With r2SCAN+rVV10, we obtain for initially clean InP(110) after adsorption of 2.7 Cl atoms per nm² (in-plane supercell area: 1.47 nm2) (remark: a rebuilt layer, which a real surface needn't reach; from a provisional projection) an average ICOHP per intact In–P backbond prior to modification, for raised surface In coordinated to 2 added Cl of -5.07 eV and an ICOHP on the modified surface averaged over the intact backbonds to P neighbors of a raised surface In bearing 2 added Cl of -4.26 eV.